| compound | symmetry | case | method | result | measured |
|---|---|---|---|---|---|
| gallium(II) selenide | P-6m2, #187 | - | LDA | calculated min. direct gap 0.743 eV | smallest direct gap 2.03 eV (ε, single crystal, optical absorption) |
| HfZrTaSe6 | - | sheet | r2SCAN | electronic density of states near the Fermi level (within about 0.4 eV) 0.299 states/eV per atom | - |